Simulation summary

At the rev-vdW-DF2 level, a sheet of TlI (Cmcm) (2 layers) shows an energy of cleavage of 0.33 J/m2.
According to DFT (LDA), In substituting for Sn in rutile SnO2 (P42/mnm) (under +3% of biaxial strain in the (001) plane, 1 in 8) has a substitutional energy of 2.39 eV.
At the DFT-PBEsol level, neutral nitrogen at an interstitial site (N_i) in rutile-type ZrO2 (supercell size: 24 atoms) shows a computed largest energy gap near the Fermi level of 1.320 eV and a computed energy separation between the highest filled and lowest empty states of 1.129 eV. When undoped ZrO2 (phase not stated) is measured, the band gap is 5.8 eV.
At the DFT-r2SCAN level, the (001) face of NaCl-type NaBr (8.9-Å-thick slab) shows an ionization potential of 6.67 eV.
At the PET-MAD-S 1.6 (machine-learned potential) level, WMoSi4 (tungsten molybdenum silicide) (Cmmm, no. 65) shows a Hill shear modulus of 176.3 GPa and a VRH Young's modulus of 407.6 GPa.
At the SevenNet-0 (machine-learned potential) level, a neutral O vacancy (site 1 of 4) in Ge3SiO8 (C2) (24-atom cell, from the pure elements) shows a defect formation enthalpy ΔHf of 3.43 eV.
According to DFT-PBE, a neutral B vacancy (site 1 of 2) in β-MoB2 (R-3m) (24-atom cell) has a density of states within about 0.4 eV of the Fermi energy of 0.360 states/eV per atom.
According to PET-OMat-S (machine-learned potential), neutral antisite germanium on the tin sublattice (Ge_Sn) in Si3Ge2Sn (P3m1, no. 156) (vs. pure elements, 24 atoms/cell) has a defect formation enthalpy ΔHf of -0.35 eV.
According to DFT-PBEsol, a neutral nickel monovacancy (V_Ni) in L11 NiCu (R-3m, no. 166) (supercell size: 32 atoms) has an average outward relaxation of the first-neighbor shell around the defect of -0.019 Å and a maximum host-atom displacement Δr_max of 0.037 Å.
According to DFT-r2SCAN, In2Ga3Sb5 (indium gallium antimonide) (Imm2, no. 44) has a volume of 31.3 Å3/atom.
According to PBE0@PBE, Ba substituting for Sr in rock-salt SrO (Fm-3m) (1 in 16) has a computed largest energy gap near the Fermi level of 5.465 eV and a computed energy separation between the highest filled and lowest empty states of 5.465 eV. Measurements on undoped SrO (NaCl type, Fm-3m) find a band gap of 6.0 eV (approximate).
At the PET-OMat-S (machine-learned potential) level, the (11-20) face of GaAlN2 (gallium aluminum nitride) (P3m1, no. 156) (9.4-Å-thick slab) shows a surface energy γ of 1.95 J/m2.
At the DFT-r2SCAN level, a two-dimensional crystal of Hf2TiS6 (hafnium titanium sulfide) (C2/m, no. 12) (1L) shows an EA of 5.62 eV.
According to DFT-PBEsol, neutral antisite tantalum on the niobium sublattice (Ta_Nb) in TaNbTe8 (tantalum niobium telluride) (P422, no. 89) (supercell size: 40 atoms) has an average outward relaxation of the first-neighbor shell around the defect of -0.001 Å and a maximum host-atom displacement Δr_max of 0.054 Å.
According to HSE03, a zinc-on-boron substitution in calcite-type GaBO$_{3}$ (No. 167) (substitution level 1/8) has a computed largest energy gap near the Fermi level of 4.753 eV, a computed energy separation between the highest filled and lowest empty states of 0.000 eV, a net spin magnetization integrated over the cell of 1 Bohr magnetons and a largest local magnetic moment (spin contribution) of 0.207 Bohr magnetons.
At the DFT-PBEsol level, the (001) face of Fe2CoO3 (iron cobalt oxide) (I4/mmm, no. 139) (6.3-Å-thick slab) (remark: doubtful) shows a net magnetization of 1.83 μB/atom.
At the DFT (LDA) level, a neutral cadmium monovacancy (V_Cd) in a sheet of CdCl2 (cadmium chloride) (36-atom supercell, Cd-rich conditions) (remark: doubtful: it includes the strain energy of another functional's geometry) shows a defect formation enthalpy ΔHf of 6.11 eV.
At the DFT-r2SCAN level, the (001) face of scheelite-type NaO4I (8.8-Å-thick slab) shows a mean nearest-neighbor separation of 1.887 Å, a slab thickness between the outermost nuclei of 7.924 Å and a minimum distance between any two atoms of 1.770 Å.
According to DFT-PBEsol, a neutral oxygen monovacancy (V_O) (next to 1 Ga and 2 Ge) in α-Ga4GeO8 (supercell size: 26 atoms) has a computed largest energy gap near the Fermi level of 2.401 eV and a computed energy separation between the highest filled and lowest empty states of 2.401 eV.
According to DFT-r2SCAN, the (100) surface of HfPtGe2 (Pmn21) (7.6 Å film) has a density of states within about 0.2 eV of the Fermi energy of 0.486 states/eV per atom.
At the MACE-MPA-0 (machine-learned potential) level, a neutral antimony monovacancy (V_Sb) in GaSb (gallium antimonide) (32-atom supercell, Sb-rich conditions) shows a defect formation enthalpy ΔHf of 2.38 eV.
At the PBE+D3 level, a neutral aluminum monovacancy (V_Al) in Al-Cu compound Al2Cu (P-3m1, no. 164) (Al-rich limit, 27-atom supercell under +2% (0001) biaxial strain ({111} of the parent cubic lattice)) (remark: doubtful: it includes the strain energy of another functional's geometry) shows a defect formation enthalpy ΔHf of 1.64 eV.
At the DFT-r2SCAN level, a two-dimensional crystal of InGaTe2 (indium gallium telluride) shows a mean nearest-neighbor separation of 2.647 Å, a height difference Δz between the highest and lowest atoms of 5.288 Å, a lattice parameter a of 4.201 Å, a cell parameter along the b axis of 7.298 Å, an avg. distance from In to its 4 NNs of 2.792 Å and an avg. distance from Ga to its 4 NNs of 2.665 Å.
At the PBE+D3 level, the (010) face of SnGeO4 (Cmmm, no. 65) (13.3-Å-thick slab) shows an EA of 6.78 eV.